{"compound": "Li2NbTaSe6", "space_group": "R-3, no. 148", "system": "in the unit cell of Li2NbBiSe6", "method": "DFT (PBEsol)", "remark": "doubtful", "DOS near EF (about ±0.2 eV) [states/eV per atom]": 0.171}